HSE06 gives an oxygen–silicon divacancy (V$_\text{O}$–V$_\text{Si}$) in HfSiO$_{4}$ (space group I4$_{1}$/amd) (remark: v_O–v_Si can rearrange into a lower defect; v_Si(0) can rearrange into a lower defect; v_Si can rearrange into a lower defect) a complex binding energy (neutral pair from neutral constituents, positive means attraction) of 6.12 eV. HSE06 gives a hafnium–magnesium defect pair (Hf$_\text{Si}$–Mg$_\text{Si}$) in beta-Si$_{3}$N$_{4}$ (remark: some electrons of Hf_Si(-2) may be the host's own) a complex binding energy (Fermi energy at the conduction band edge, positive means attraction) of -1.71 eV.